Relaxed structures from a DFT study of SiHMe3 adsorbed on amorphous Al2O3 with 7.2 F per nm²

They can include metastable forms and reference structures, such as a clean host or a free molecule. Learned potentials proposed many of the starting structures, and made any amorphous part.

A slab (Al36C3F8H16O53Si), relaxed in r2SCAN+rVV10 with the first 52 atoms held:
117
Lattice="10.3634 0 0 -0.0736 10.699 0 0 0 32" pbc="T T F"
H 0.559 4.656 5
H 9.607 0.713 5.199
H 5.632 10.403 5.731
O 0.467 5.129 5.829
O 9.748 10.666 5.761
H 9.216 6.821 6.071
O 5.081 10.394 6.52
H 5.85 3.325 6.611
H 1.074 0.032 6.696
O 8.667 6.339 6.703
O 9.895 2.857 6.856
O 7.309 9.059 6.923
O 7.394 1.112 7.008
O 5.21 2.731 7.013
O 2.407 3.369 7.13
Al 9.449 4.684 7.081
Al 1.776 5.05 7.104
O 2.843 6.349 7.106
Al 8.641 10.293 7.097
O 1.708 0.529 7.281
Al 1.059 2.227 7.485
Al 5.694 1.061 7.626
O 7.882 4.029 7.639
O 9.609 8.793 7.656
Al 8.473 2.212 7.85
Al 5.698 9.097 7.78
Al 8.071 7.673 7.858
O 3.776 9.044 8.201
Al 3.864 3.176 8.336
O 0.419 4.942 8.326
O 9.387 0.712 8.424
Al 3.141 7.388 8.432
O 4.031 1.361 8.509
O 6.329 7.542 8.528
Al 2.936 10.63 8.5
O 5.972 10.427 8.972
Al 6.879 4.149 9.114
O 0.801 2.328 9.245
O 5.134 4.168 9.174
Al 10.305 8.272 9.16
O 1.593 7.613 9.329
O 9.011 7.104 9.36
O 7.605 2.534 9.503
O 2.728 4.054 9.619
Al 0.226 0.58 9.739
O 4.096 6.629 9.674
Al 0.954 4.024 9.782
O 1.936 10.629 9.955
O 7.274 5.504 10.122
Al 5.875 6.843 10.183
O 9.971 9.604 10.252
Al 4.009 4.947 10.604
Al 8.878 5.944 10.707
Al 5.891 10.093 10.682
O 10.068 4.606 10.889
Al 8.131 1.841 11.044
Al 1.988 7.236 11.042
O 9.81 1.266 11.228
O 6.343 8.379 11.209
O 7.012 0.561 11.471
O 2.484 5.625 11.531
O 5.215 5.716 11.641
O 0.306 7.432 11.655
Al 2.601 10.427 11.686
O 4.459 10.549 11.659
Al 10.076 9.137 11.902
O 2.769 8.525 11.981
O 8.049 3.241 12.109
O 2.299 1.425 12.328
O 5.216 2.493 12.303
O 8.612 5.901 12.531
O 0.901 10.178 12.589
Al 9.555 4.275 12.711
Al 0.449 1.198 12.752
Al 5.745 0.692 12.938
F 0.426 3.001 12.929
O 8.841 8.512 12.944
Al 7.056 8.491 12.955
Al 3.614 2.326 13.054
Al 6.634 3.166 13.195
Al 2.264 5.218 13.27
Al 5.141 5.955 13.376
Al 9.97 6.959 13.352
O 0.554 5.43 13.474
O 3.21 3.869 13.601
Al 2.764 8.136 13.722
O 6.597 9.996 13.685
O 6.488 7.059 13.803
O 3.472 6.517 13.855
O 9.519 1.168 14.047
O 6.17 4.647 13.995
F 4.269 1.028 14.059
O 6.819 1.682 14.077
F 1.063 7.874 14.156
Al 7.674 5.644 14.293
O 8.722 4.085 14.393
Al 7.915 0.401 14.665
F 3.43 9.296 14.661
F 9.01 6.734 14.858
Al 9.412 2.627 15.143
F 8.232 9.889 15.75
F 0.5 2.956 15.863
F 8.289 1.79 16.137
H 7.246 5.611 16.057
H 5.605 8.158 16.214
H 4.538 6.766 16.492
C 5.348 7.364 16.917
H 8.488 8.13 17.217
Si 6.823 6.324 17.348
H 4.959 7.836 17.824
C 8.29 7.303 17.903
H 5.607 4.272 18.004
H 9.183 6.679 17.972
C 6.407 4.876 18.437
H 7.273 4.229 18.589
H 8.098 7.724 18.893
H 6.072 5.223 19.417

A slab (Al36C3F8H16O53Si), relaxed in r2SCAN+rVV10 with the first 52 atoms held:
117
Lattice="10.3634 0 0 -0.0736 10.699 0 0 0 32" pbc="T T F"
H 0.559 4.656 5
H 9.607 0.713 5.199
H 5.632 10.403 5.731
O 0.467 5.129 5.829
O 9.748 10.666 5.761
H 9.216 6.821 6.071
O 5.081 10.394 6.52
H 5.85 3.325 6.611
H 1.074 0.032 6.696
O 8.667 6.339 6.703
O 9.895 2.857 6.856
O 7.309 9.059 6.923
O 7.394 1.112 7.008
O 5.21 2.731 7.013
O 2.407 3.369 7.13
Al 9.449 4.684 7.081
Al 1.776 5.05 7.104
O 2.843 6.349 7.106
Al 8.641 10.293 7.097
O 1.708 0.529 7.281
Al 1.059 2.227 7.485
Al 5.694 1.061 7.626
O 7.882 4.029 7.639
O 9.609 8.793 7.656
Al 8.473 2.212 7.85
Al 5.698 9.097 7.78
Al 8.071 7.673 7.858
O 3.776 9.044 8.201
Al 3.864 3.176 8.336
O 0.419 4.942 8.326
O 9.387 0.712 8.424
Al 3.141 7.388 8.432
O 4.031 1.361 8.509
O 6.329 7.542 8.528
Al 2.936 10.63 8.5
O 5.972 10.427 8.972
Al 6.879 4.149 9.114
O 0.801 2.328 9.245
O 5.134 4.168 9.174
Al 10.305 8.272 9.16
O 1.593 7.613 9.329
O 9.011 7.104 9.36
O 7.605 2.534 9.503
O 2.728 4.054 9.619
Al 0.226 0.58 9.739
O 4.096 6.629 9.674
Al 0.954 4.024 9.782
O 1.936 10.629 9.955
O 7.274 5.504 10.122
Al 5.875 6.843 10.183
O 9.971 9.604 10.252
Al 4.009 4.947 10.604
Al 8.878 5.943 10.707
Al 5.891 10.094 10.682
O 10.068 4.606 10.889
Al 8.131 1.841 11.044
Al 1.989 7.236 11.041
O 9.81 1.267 11.228
O 6.343 8.379 11.208
O 7.013 0.561 11.471
O 2.484 5.625 11.532
O 5.215 5.716 11.641
O 0.306 7.432 11.654
Al 2.601 10.427 11.686
O 4.459 10.55 11.66
Al 10.077 9.137 11.902
O 2.77 8.525 11.98
O 8.049 3.241 12.11
O 2.299 1.426 12.329
O 5.217 2.493 12.304
O 8.613 5.901 12.531
O 0.902 10.178 12.589
Al 9.555 4.275 12.712
Al 0.449 1.198 12.752
Al 5.746 0.693 12.939
F 0.425 3.001 12.931
O 8.841 8.513 12.943
Al 7.057 8.491 12.953
Al 3.615 2.327 13.055
Al 6.636 3.166 13.197
Al 2.264 5.219 13.271
Al 5.141 5.955 13.375
Al 9.971 6.958 13.351
O 0.554 5.43 13.474
O 3.212 3.87 13.599
Al 2.764 8.136 13.721
O 6.597 9.995 13.686
O 6.489 7.059 13.8
O 3.473 6.518 13.857
O 9.52 1.167 14.048
O 6.171 4.647 13.997
F 4.27 1.028 14.059
O 6.821 1.681 14.078
F 1.063 7.873 14.155
Al 7.673 5.645 14.294
O 8.722 4.086 14.395
Al 7.916 0.4 14.666
F 3.427 9.299 14.661
F 9.011 6.735 14.856
Al 9.411 2.627 15.144
F 8.228 9.886 15.752
F 0.5 2.956 15.864
F 8.29 1.787 16.137
H 7.232 5.636 16.06
H 5.818 8.325 16.194
H 4.634 7.035 16.479
C 5.493 7.561 16.902
H 8.662 8.083 17.21
Si 6.873 6.404 17.342
H 5.146 8.071 17.805
H 9.265 6.576 17.935
C 8.418 7.263 17.887
H 5.489 4.473 18.033
C 6.34 5.013 18.453
H 7.148 4.297 18.613
H 8.268 7.683 18.886
H 6.039 5.403 19.429

A slab (Al36C3F8H16O53Si), relaxed in r2SCAN+rVV10 with the first 52 atoms held:
117
Lattice="10.3634 0 0 -0.0736 10.699 0 0 0 32" pbc="T T F"
H 0.559 4.656 5
H 9.607 0.713 5.199
H 5.632 10.403 5.731
O 0.467 5.129 5.829
O 9.748 10.666 5.761
H 9.216 6.821 6.071
O 5.081 10.394 6.52
H 5.85 3.325 6.611
H 1.074 0.032 6.696
O 8.667 6.339 6.703
O 9.895 2.857 6.856
O 7.309 9.059 6.923
O 7.394 1.112 7.008
O 5.21 2.731 7.013
O 2.407 3.369 7.13
Al 9.449 4.684 7.081
Al 1.776 5.05 7.104
O 2.843 6.349 7.106
Al 8.641 10.293 7.097
O 1.708 0.529 7.281
Al 1.059 2.227 7.485
Al 5.694 1.061 7.626
O 7.882 4.029 7.639
O 9.609 8.793 7.656
Al 8.473 2.212 7.85
Al 5.698 9.097 7.78
Al 8.071 7.673 7.858
O 3.776 9.044 8.201
Al 3.864 3.176 8.336
O 0.419 4.942 8.326
O 9.387 0.712 8.424
Al 3.141 7.388 8.432
O 4.031 1.361 8.509
O 6.329 7.542 8.528
Al 2.936 10.63 8.5
O 5.972 10.427 8.972
Al 6.879 4.149 9.114
O 0.801 2.328 9.245
O 5.134 4.168 9.174
Al 10.305 8.272 9.16
O 1.593 7.613 9.329
O 9.011 7.104 9.36
O 7.605 2.534 9.503
O 2.728 4.054 9.619
Al 0.226 0.58 9.739
O 4.096 6.629 9.674
Al 0.954 4.024 9.782
O 1.936 10.629 9.955
O 7.274 5.504 10.122
Al 5.875 6.843 10.183
O 9.971 9.604 10.252
Al 4.009 4.947 10.604
Al 8.877 5.945 10.707
Al 5.892 10.092 10.683
O 10.069 4.609 10.889
Al 8.132 1.841 11.043
Al 1.988 7.235 11.043
O 9.81 1.266 11.228
O 6.343 8.379 11.211
O 7.012 0.563 11.471
O 2.486 5.624 11.534
O 5.216 5.716 11.638
O 0.306 7.432 11.656
Al 2.601 10.428 11.686
O 4.459 10.548 11.661
Al 10.076 9.137 11.903
O 2.77 8.524 11.982
O 8.05 3.241 12.107
O 2.3 1.425 12.33
O 5.214 2.492 12.305
O 8.613 5.902 12.531
O 0.902 10.179 12.589
Al 9.556 4.276 12.71
Al 0.45 1.2 12.752
Al 5.746 0.692 12.94
F 0.43 3.004 12.922
O 8.841 8.512 12.945
Al 7.057 8.491 12.96
Al 3.614 2.326 13.06
Al 6.636 3.165 13.192
Al 2.264 5.216 13.273
Al 5.142 5.954 13.37
Al 9.969 6.96 13.356
O 0.554 5.432 13.475
O 3.21 3.868 13.611
Al 2.764 8.132 13.722
O 6.601 9.998 13.686
O 6.485 7.058 13.805
O 3.475 6.514 13.858
O 9.521 1.175 14.046
O 6.173 4.646 13.987
F 4.269 1.025 14.062
O 6.818 1.683 14.079
F 1.065 7.874 14.157
Al 7.674 5.643 14.293
O 8.725 4.086 14.39
Al 7.919 0.405 14.664
F 3.443 9.28 14.67
F 9.007 6.735 14.861
Al 9.417 2.632 15.144
F 8.251 9.903 15.752
F 0.512 2.957 15.851
F 8.289 1.806 16.139
H 7.303 5.626 16.069
H 4.347 4.938 16.248
H 5.192 7.926 16.171
H 6.764 8.408 16.803
C 5.891 7.779 16.995
H 5.349 3.764 17.097
C 4.976 4.791 17.129
Si 6.376 6.008 17.227
H 5.408 8.142 17.907
H 4.335 4.888 18.009
H 7.824 4.699 18.746
C 7.477 5.732 18.697
H 8.348 6.387 18.659
H 6.935 5.949 19.621
